Computed values

r²SCAN+rVV10 predicts that tetragonal Ba2CaWO6 (001)/tetragonal BaZrN2 (001) has a work of separation of 2.52 J/m², a shortest distance across of 2.03 Å and an interface dipole of 1.97 eV.
r²SCAN+rVV10 predicts that hexagonal Ti2AlC (0001)/cubic AgSbF6 (110) has a shortest distance across of 2.08 Å and an interface dipole of -1.01 eV.
r²SCAN gives Sb substituting for N at the Pd(001)/GaN(0001) interface (at a coverage of 0.71 × 10¹⁴ atoms cm⁻²) (remark: the reference site may not be converged; an idealized interface; this method failed its lab check on Si and Ge) a segregation energy (from the interior of GaN) of -5.20 eV.
r²SCAN+rVV10 predicts that hexagonal CdSe (11-20)/tetragonal CsAuCl3 (001) has a work of separation of 0.25 J/m², a shortest distance across of 2.78 Å and an interface dipole of 1.06 eV.
r²SCAN+rVV10 gives cubic YbIn (110)/hexagonal NbSi2 (10-10) a work of separation of 2.41 J/m², a shortest distance across of 2.66 Å and a contact potential of -0.78 eV.
r²SCAN+rVV10 predicts that F-43m ZnSe(110) on Pmc21 ScAlN2(110) [wurtzite (10-10)] has a work of separation of 1.05 J/m², a shortest distance across of 1.97 Å and an interface dipole of 1.90 eV.
r²SCAN gives a 1L WSe2 channel with a B0.6Al0.4O1.5 dielectric (remark: a learned potential made the glass; this method failed its lab check) an insulator density of 2.106 g/cm³ and an insulator's optical permittivity of 2.210.
r²SCAN with HSE06 band edges gives crystalline HfTiN2 on amorphous ZrO2 with 2 O/nm² between them (remark: a learned potential made the glass; doubtful) a hole barrier of 3.888 eV.
r²SCAN+rVV10 gives P63/mmc Os(10-10) on Pm-3m Ti3AlN(100) a work of separation of 4.94 J/m², a shortest distance across of 2.38 Å and a contact potential of 1.09 eV.
r²SCAN+rVV10 with HSE06 band edges gives orthorhombic PtF4 (010) covered by orthorhombic RuAl2 (001) a valence offset (film less substrate) of 2.40 eV and a conduction offset (film less substrate) of -0.30 eV.
r²SCAN predicts that ZrVSi on a 3C-SiC (001) substrate has an interface energy of 1.87 J/m².
r²SCAN+rVV10 predicts that Fm-3m CaF2(111) on Fm-3m CeO2(111) has a work of separation of 1.42 J/m², a shortest distance across of 2.41 Å and an interface dipole of -0.03 eV.
r²SCAN+rVV10 with dielectric-dependent hybrid r²SCAN band edges predicts that cubic CuBr (110) covered by tetragonal AlGaAs2 (100) [zincblende (110)] (remark: not checked against measurements) has a valence offset (film less substrate) of 0.90 eV and a conduction offset (film less substrate) of 0.08 eV.
HSE06+SOC predicts that the Si0.34375Ge0.65625/Si0.65625Ge0.34375 interface, (001) orientation, at the in-plane lattice constant of Si0.5Ge0.5 has an electron barrier from the first layer into the second of -0.255 eV, a hole barrier from the first layer into the second of 0.260 eV, a calculated first layer's gap of 0.911 eV and a calculated second layer's gap of 0.916 eV.
r²SCAN gives ErAs on an InGaAs2 (001) substrate an interface energy of 1.20 J/m².
r²SCAN gives largely disordered TiZr on ZrO2 (remark: a learned potential made the glass) a work function of the parted electrode of 3.608 eV and a unrelaxed work of separation of 4.855 J/m².